Compound & System & Method & Remark & Shortest distance from the molecule's N to the surface's H [Å] & Net Bader charge of the adsorbed molecule [e] \\
\hline
TiN(111) with a full monolayer of O at the next-layer N lattice sites and 1/3 ML H bonded to O & tetrakis(dimethylamido)molybdenum adsorbed, 0.93 nm² cell & r²SCAN+rVV10 & a lower, reacted state exists & 1.73 & 0.18 \\